Simulation summary

We ran PET-OMat-S (machine-learned potential) on LaYO3 (lanthanum yttrium oxide) in P-3m1 (at 5 GPa) and found that its mean lattice thermal conductivity at 300 K is 3.738 W/(m K), its lattice thermal conductivity across the c axis at 300 K is 3.788 W/(m K), its lattice thermal conductivity along the c axis at 300 K is 3.639 W/(m K) and its mean lattice thermal conductivity at 300 K with a single isotope of each element is 3.740 W/(m K).